First-principles data

Formula; Symmetry; Case; experiment; Method; Remark; Result
trigonal Te; -; (0001)-oriented surface, film thickness 17.9 Å; Te (P3121): electron affinity 4.6 eV; DFT-LDA; -; conduction band minimum below the vacuum level 5.25 eV
dhcp Cu; -; (0001)-oriented surface, film thickness 14.7 Å; Cu (Fm-3m): mean surface energy 1.7 J/m² (solid-vapor); PET-OMat-S (machine-learned potential); -; surface energy per unit area 1.41 J m⁻²
InBr; Cmcm, orthorhombic; 2D sheet, 2L; -; rev-vdW-DF2; -; energy of cleavage 0.33 J m⁻²
SnGe6Si3; Cm, monoclinic; P_Si center (site 1 of 3), site fraction 1/9; -; DFT (PBEsol); -; energy of substitution 0.41 eV
CsCl-type RuAl; -; (110)-oriented surface, film thickness 4.2 Å; -; WC; doubtful; density of states N(E) averaged over approximately E_F ± 0.2 eV 1.538 states/eV per atom
MgCdZn2S4; P3m1, trigonal; -; -; DFT (PBE); -; hole effective mass m_h* harmonically averaged over directions 0.536 m_0
rutile GeO2; -; (110)-oriented surface, film thickness 6.3 Å; -; r2SCAN meta-GGA; -; surface energy per unit area 0.95 J m⁻²
VN; P63mc, hexagonal; (11-20)-oriented surface, film thickness 4.5 Å; -; DFT (PBE); -; density of states N(E) averaged over approximately E_F ± 0.2 eV 0.680 states/eV per atom
In2NAs; P3m1, trigonal; (11-20)-oriented surface, film thickness 3.9 Å; -; PBE+D3(BJ); doubtful: it includes the strain energy of another functional's geometry; surface energy per unit area 0.47 J m⁻²
Si2CGe; Cm, monoclinic; neutral Si_C center (site 3 of 3), 36-site supercell, all Δμ = 0 relative to the elemental phases; -; DFT-LDA; -; E_f -0.02 eV
BaSr3S4; Pm-3m, cubic; -; -; rSCAN; -; hole effective mass m_h* harmonically averaged over directions 0.589 m_0
ZrO2; Pca21; (100) surface, 5.3 Å film; ZrO2 (amorphous): mean surface energy 0.5 J/m² (surface in air, drop solution calorimetry); MACE-MPA-0 (machine-learned potential); -; surface energy per unit area 0.91 J m⁻²
Li2TeO3; C2/c; sheet, 1 layer; -; PBE+D3(BJ); -; "average nearest-neighbor distance ⟨d_NN⟩ 1.896 Å; thickness excluding van der Waals radii 4.361 Å; a-axis length 5.109 Å; unit-cell parameter b 9.508 Å"
Al3GaO6; Cm, monoclinic; Zn_Ga center, site fraction 1/4; -; DFT-LDA; doubtful: the moment doesn't fit the electron count, so bands are partly filled on this k-mesh; "total magnetization of the cell 0.613 μB; maximum local spin moment 0.072 μB"
HfZr; P-6m2; -; -; DFT (PBE); -; "density of states N(E) averaged over approximately E_F ± 0.2 eV 0.892 states/eV per atom; ⟨v_F⟩ 3.092 10⁵ m/s"
MgZnSSe; P3m1; (11-20) surface, 10.1 Å film; -; PBEsol+D3(BJ); -; conduction band minimum below the vacuum level 3.72 eV
Sn4SeS7; P3m1, trigonal; -; -; rVV10; -; V/N 24.0 Å³ per atom
LiAgCO3; P21, monoclinic; -; -; r2SCAN meta-GGA; -; m_e* 0.83 m_0
WMoN2; Pmm2, orthorhombic; -; -; DFT (PBEsol); -; density of states N(E) averaged over approximately E_F ± 0.4 eV 0.531 states/eV per atom
NiFe; P-6m2, hexagonal; (11-20)-oriented surface, film thickness 8.6 Å; -; DFT (PBE); -; WF 3.80 eV
RuCuAl4; P4/mmm, tetragonal; Zn_Al center, 12.5% Zn doping; -; DFT-LDA; -; density of states N(E) averaged over approximately E_F ± 0.4 eV 0.349 states/eV per atom
YHg; Pm-3m, cubic; -; -; optB88-vdW; -; "density of states N(E) averaged over approximately E_F ± 0.2 eV 1.218 states/eV per atom; ⟨v_F⟩ 3.049 10⁵ m/s"
InSbTe3; Cc, monoclinic; -; -; PET-OMat-S (machine-learned potential); -; V/N 38.5 Å³ per atom
FeS; P4/nmm, tetragonal; Sb_S center, 25% Sb doping; -; rev-vdW-DF2; -; density of states N(E) averaged over approximately E_F ± 0.4 eV 0.848 states/eV per atom